HSE06+SOC run on GaAs/AlP heterostructure, strained to GaAs (001) finished: electron barrier from the first layer into the second = -0.337 eV, hole barrier from the first layer into the second = 0.919 eV, calculated first layer's gap = 1.30 eV, calculated second layer's gap = 1.89 eV
r2SCAN+rVV10 run on cubic LaPt₂(111)/hexagonal Mg(0001) finished: work of separation = 2.16 J/m², shortest distance across = 2.72 Å, contact potential = 0.0771 eV
r2SCAN+rVV10 run on tetragonal Sn(101)/C15 HfMo₂(110) finished: work of separation = 3.45 J/m², shortest distance across = 2.84 Å, contact potential = -0.0334 eV
r2SCAN+rVV10 run on Pm-3m TlBr(100) on P42/mnm TiO2(100) finished: work of separation = 0.169 J/m², shortest distance across = 2.93 Å, interface dipole = -0.421 eV
r2SCAN+rVV10 run on orthorhombic SrNbO₃(101)/δ-UO₃(100), fit 3 finished: shortest distance across = 2.41 Å, interface dipole = -3.58 eV
r2SCAN+rVV10 run on antiperovskite Ti₃AlN(111)/orthorhombic YAlO₃(110), fit 2 (remark: this method failed a lab check: work of separation) finished: work of separation = 2.06 J/m²
r2SCAN+rVV10 run on rutile IrO₂(110)/hexagonal TaB₂(10-12) finished: work of separation = 4.71 J/m², shortest distance across = 2.05 Å, contact potential = 1.86 eV
r2SCAN+rVV10 with HSE06 band edges run on P63/mmc C(0001) on Pnna GeAsSe(001) (remark: this method failed a lab check: a barrier's change between two metals on one substrate) finished: electron barrier = 0.716 eV, hole barrier = 1.56 eV